Computed values

We ran r2SCAN + harmonic transition-state theory on a missing O atom near the interface of noncrystalline Al2O3 with the β-Ga2O3(-201) surface (3.3 Å into the β-Ga2O3 from interface 1, total charge +1, reaction: H in the O vacancy → the vacancy + H on a nearby anion) (remark: one path at one site in one model; only H's modes are counted; no tunnelling; not checked against measurements) and found that its hydrogen-to-deuterium isotope effect on the forward reaction rate at 125 °C is 1.7 and its hydrogen-to-deuterium isotope effect on the forward reaction rate at 400 °C is 1.5.
We ran transition-state theory on r2SCAN+rVV10 on the reaction Mo(PhEt)2 → Mo(PhEt)* + PhEt (Mo(PhEt)2 = bis(ethylbenzene)molybdenum) at a full inhibitor layer of acetylacetone (enol) (bound by Hacac + NH2* → C5H7O2* + NH3; 3.4 per nm²), less one molecule per cell, on a-Si3N4 surface bearing 4.3 NH2 groups and 4.3 NH groups per nm² (1.16 nm² cell, gas at 10 Pa) (remark: not checked against measurements; crowded by its periodic images; from a constrained structure, not a true saddle; its edge-sharing tetrahedra may be unusually reactive; one patch of a glass that a learned potential made; the slab has a lower form; the true top may be higher; with estimated vibrations) and found that its log₁₀ of the Arrhenius prefactor for the surface reaction starting from the adsorbed state, in s⁻¹, at 250 °C is 11.1 and its log10 of the surface reaction rate constant relative to the adsorbed state, k in s⁻¹, T = 250 °C is -22.5.
We ran PBEsol on HSE06 geometries on interstitial N next to interstitial O in 4H-SiC (P63mc) (4H polytype, charge 0, spin 1/2, about Cs symmetry, nucleus: Si with 1 O at 1.81 Å, 1 N at 1.83 Å and 3 C at 1.88 to 1.92 Å, 1.83 Å from the atom with the most spin) (remark: this charge is never the stable one) and found that its ∫(ρ↑ − ρ↓) dV over the atom's Voronoi cell is 0.007 electrons.
We ran HSE06 on r2SCAN geometries on bulk SnO2 (P42/mnm) in which Br substitutes for 2.08 mol% of the O (dopant density 1.1×10²¹ cm⁻³) (periodic array of neutral dopants, at the undoped r2SCAN lattice, site symmetry m, no spin-orbit coupling) (remark: not checked against measurements; another form is close in energy, and other methods may prefer it) and found that its Fermi-surface band velocity as a fraction of the undoped band's, corrected for folding by the dopant superlattice is 1.02, its spectral weight of the unfolded band at the Fermi surface is 95 %, its Br-projected weight of the band at EF is 1.7 % and its wavefunction weight of the undoped band on the replaced atom at kF is 0.9 %.
When gaseous BMeI⁺ (singlet, cation of: iodo(methyl)boron) is calculated with ωB97X-D3(BJ), the zero-point energy is 1.070 eV, the lowest vibrational frequency in the harmonic approximation is 260 cm-1 and the highest harmonic frequency ω_max is 3114 cm-1.
We ran optB86b-vdW on a 5-layer stack of BN in Ab Ca Ac Cb Bc stacking (sites lettered from the bottom, anions in capitals) (remark: not checked against measurements) and found that its computed VBM–CBM gap is 4.19 eV.
When the aqueous-phase reaction of HF2⁻ with Si(OH)3-SiH2OH (Si cluster model) that breaks the Si-Si bond (3 further explicit waters, etchant at 1 mol/L, associative path) is calculated with PBE0-D3(BJ)/SMD//B3LYP-D4 (remark: this method missed its lab check), the ΔG of the product complex vs. separated reactants (25 °C) is -115.5 kJ/mol.
When the gas-phase dissociative ionization e⁻ + BEtCl → BCl + C2H5⁺ + 2 e⁻ is calculated with PBE0-D3(BJ)//ωB97X-D3(BJ) (remark: not checked against measurements), the thermodynamic energy threshold E_thr at 0 K is 11.02 eV.
We ran DFT (r2SCAN) on the [1-210](10-14) symmetric tilt GB (tilt axis, then GB plane) in hcp Zr (remark: this method missed its lab check; may include another fault beside the boundary; may depend on the cell's size) and found that its excess energy of the grain boundary per unit area is 0.676 J m-2 and its excess volume per unit area is -0.02 Å.
We ran r2SCAN molecular dynamics on one impact of a neutral 35 eV Ar atom on pristine (100) facet of MgO (incident along the normal, on a line that passes 1.09 Å from O at the top and 1.11 Å from Mg at the top, slab at 0 K, depths below the host's highest atom, negative above it) (remark: the total energy wasn't well conserved; one trajectory, not a mean) and found that its potential energy gain after 28 fs is 14.12 eV, its potential energy gain after 42.1 fs is 18.56 eV, its potential energy gain after 113 fs is 20.71 eV, its potential energy gain after 141.8 fs is 17.66 eV, its potential energy gain after 176.4 fs is 12.74 eV and its potential energy gain after 198.3 fs is 12.11 eV.
We ran r2SCAN ΔSCF on r2SCAN+rVV10 geometries on a C atom (bonded to 3 H and N; one of 4 alike) of intact adsorbed SiMe2(NMe2)2 on a-Al2O3 (7.2 OH/nm²) (coverage 0.90 per nm²) (remark: its lab check passed, but had no case like this; one small patch, and a learned potential made the glass; the surface is metastable, as it has a lower form) and found that its C 1s binding energy (referenced to the vacuum level of the adsorbate-free surface, calibrated to one measured line) is 291.23 eV.
When near-interfacial oxygen vacancy in the Al2O3/Si(001) system (3.8 Å into the amorphous Al2O3 from interface 2, the lower (001) face of Si against Al2O3, at a site bonded to 3 Al) is calculated with hybrid DFT (HSE06) (remark: one site in one model; includes a wider rearrangement of the stack; not converged with the cell's size; an unsure charge correction; a lower structure may be missing; this method missed its lab check; includes rebonding), the mass-weighted displacement ΔQ between charge states +2 and 0 is 13.2 amu^½ Å.
We ran hybrid DFT (HSE06) on S on the O site in zircon-type hafnium silicate (remark: a further charge may be stable) and found that its maximum stable charge state is 4 e and its minimum stable charge q_min is -2 e.
When substitutional hydrogen on an oxygen site, H_O, in amorphous indium gallium zinc oxide (In:Ga:Zn = 2:3:1) (mean over sites, Fermi level at the conduction band minimum, against ½O2 and ½H2) is calculated with hybrid DFT (HSE06) (remark: a learned potential made the glass; not checked against measurements; some of its traps are shallow in r2SCAN, and may ionise in a larger cell), the energy required to form the defect in charge state -1 is 4.45 eV.
When an O atom (bonded to 3 In and 1 Zn; 2.51 Å from the defect) at interstitial H (charge -1; as H on metal; nearest metals In at 1.8 Å, In at 2.0 Å, In at 3.3 Å, Zn at 3.4 Å and Ga at 3.4 Å) in low-density amorphous structure of InGaZnO4 at 5.53 grams per cubic centimetre is calculated with LAK on r2SCAN geometries (remark: such values missed their lab check; a learned potential made the glass; usually not the lowest form at this charge), the ¹⁷O QCC (C_Q) is 3.22 MHz.
When F2/monolayer WSe2, freestanding (coverage 0.66 per nm², reacted: split into 2 × F (on Se), 1 F-F bond opened) is calculated with ωB97M-V//r2SCAN+rVV10 (remark: not checked against measurements), the reactive adsorption energy from the gas (negative if exothermic) is -1.68 eV.
We ran rev-vdW-DF2 on the reaction CH2OH* → CH2* + OH* on N-terminated ε-TaN(10-11) (remark: this method missed its lab check) and found that its reaction barrier measured from the adsorbed reactant is 0.42 eV.
When Si on the La site in hexagonal lanthanum oxide (P-3m1, #164) (charge +1, atom: O with 1 Si at 1.68 Å and 3 La at 2.41 to 2.42 Å, 1.7 Å from the defect) is calculated with DFT (r2SCAN), the net Bader charge on O in the ground state is -1.53 e and the Δq_Bader(O) relative to the pristine bulk is -0.17 e.
When a Ni interstitial defect in zinc-blende GeSi (ordered model, neutral) is calculated with hybrid DFT (HSE06) (remark: rough, as an atom is too loosely held to be harmonic), the stretching force constant between nickel and each of its 3 nearest silicon atoms is 3.4 eV/Å² and the stretching force constant between nickel and each of its 3 nearest germanium atoms is 3.4 eV/Å².
When gaseous AlCl(NEtMe) (name: chloro(ethylmethylamido)aluminium) is calculated with CCSD(T)//ωB97X-D3(BJ) (remark: not checked against measurements), the ionisation energy (vertical) is 7.83 eV, the adiabatic ionisation potential (AIP) for forming the rearranged cation is 6.61 eV, the E(neutral) − E(anion) with both at the neutral equilibrium geometry is 1.19 eV, the electron affinity (adiabatic) is 1.80 eV and the anion VDE is 2.23 eV.
We ran harmonic transition-state theory on rev-vdW-DF2 on bond scission in SiHI* yielding SiI* + H* on hexagonal MoSi2(10-11) terminated by Si atoms (remark: this method missed its lab check on barriers; no saddle was found on the path) and found that its base-10 logarithm of the per-site reverse rate constant in s⁻¹ at 300 °C and unit coverages is 8.5.
We ran B2GP-PLYP-D3(BJ)//ωB97X-D3(BJ) on the CrO2 + O⁺ + 2e⁻ channel in the electron ionization of gas-phase CrO3 (remark: not checked against measurements; the double hybrid and the other functionals disagree; spin-contaminated) and found that its thermodynamic energy threshold E_thr at 0 K is 19.51 eV.
We ran HSE06 on r2SCAN geometries on a Zn atom (bonded to 5 O; 2.63 Å from the defect) at interstitial H (charge +1; as a hydroxyl; nearest metals Zn at 2.5 Å, Zn at 2.6 Å, Ga at 2.7 Å, In at 2.7 Å and In at 2.9 Å) in a-InGaZnO (In:Ga:Zn = 2:2:1) (remark: such values missed their lab check; a learned potential made the glass) and found that its ⁶⁷Zn quadrupole coupling constant (C_Q) is 15.8 MHz.
When the reaction TiH(CH3)Cl2* + H* → Ti(CH3)Cl2* + H2* on Al-terminated Al3Ti(110) is calculated with optB88-vdW//rev-vdW-DF2 (remark: the same calculation in rev-vdW-DF2 missed its lab check; the saddle is only one stage's, and another may be higher; DFT didn't follow the whole path), the activation barrier with respect to the separately adsorbed reactants is 0.96 eV.
When Rh6Ti2B (Fm-3m, #225) (r2SCAN structure) is calculated with DFT (r2SCAN), the ⟨vF⟩ is 4.70 ×10⁵ m/s.
We ran r2SCAN+rVV10 on atomic O on bare m-WO3 (001) (coverage 0.92 per nm²) and found that its shortest O-W bond length between adsorbate and surface is 1.89 Å and its shortest adsorbate O–surface O bond length is 1.44 Å.
We ran DFT (PBEsol) on w-Al0.67Sc0.33N:Ga with Ga at 8.33% of cation sites ((0001) film at 0% biaxial strain, one quasi-random Al28Sc16Ga4N48 cell, lowest unconstrained path found for polarization reversal in 48 formula units) (remark: not checked against measurements) and found that its activation barrier for ferroelectric switching is 65.0 meV per formula unit.
We ran r2SCAN-D4//ωB97X-D3(BJ) on the formation of the loosely bound complex GaCl2(OH2)⁻ and a free Cl atom by DEA to GaCl3(OH2) in the gas phase (remark: not checked against measurements) and found that its thermodynamic energy threshold E_thr at 0 K is 1.45 eV.
We ran PBE0-D3(BJ)//ωB97X-D3(BJ) on the gas-phase dissociative electron attachment e⁻ + BCl2(SMe) → BCl2 + SMe⁻ (remark: not checked against measurements) and found that its thermodynamic energy threshold E_thr at 0 K is 2.66 eV.
We ran LAK with a full core hole on r2SCAN geometries on an O atom (neighbours Zn at 1.90 Å (which has 3 O), Zn at 1.96 Å (4 O), Zn at 1.97 Å (4 O), Zn at 2.00 Å (4 O); 2.68 Å from the defect) at an O vacancy (charge +2; the missing O was bonded to 1 In and 2 Zn; nearest metals In at 2.1 Å, Zn at 2.3 Å, Zn at 3.0 Å, Ga at 3.3 Å and Zn at 3.4 Å) in a-InGaZnO (In:Ga:Zn = 1:3:6) (1 eV broadening, energy scale calibrated to ZnO's measured peak) (remark: such values missed their lab check; a learned potential made the glass) and found that its O K-edge absorption onset at a cross section of 0.25 Mb is 532.05 eV, its O K-edge absorption centroid position in the 528–548 eV window is 538.61 eV, its oxygen K-edge absorption peak energy (1st of 3 peaks) is 534.6 eV, its O K-edge XAS peak position (peak 2 of 3) is 536.4 eV and its energy of the 3rd of 3 peaks in the O K-edge XAS spectrum is 547.1 eV.
When HfCl4 adsorbed on a full inhibitor layer of bis(dimethylamino)dimethylsilane (bound by SiMe2(NMe2)2 → SiC6H17N2* + ½ H2; 1.9 per nm²), less one molecule per cell, on clean Ru(0001) (1.57 nm² cell, gas at 10 Pa) is calculated with transition-state theory on rev-vdW-DF2//r2SCAN+rVV10 (remark: not checked against measurements; with estimated vibrations), the log10 θeq of the intact molecule at 250 °C, neglecting reactions is 0.0.
We ran TASK on oxygen-vacancy–nitrogen complex near the interface of an amorphous Al2O3 film on amorphous InGaZn4O7 (0.7 Å into the amorphous Al2O3 from interface 1) (remark: one site in one model; one charge is only metastable; the glass itself may hold the carrier; the same calculation in HSE06 missed its lab check) and found that its +1/0 trap level above the valence band edge of amorphous InGaZn4O7 is -0.65 eV.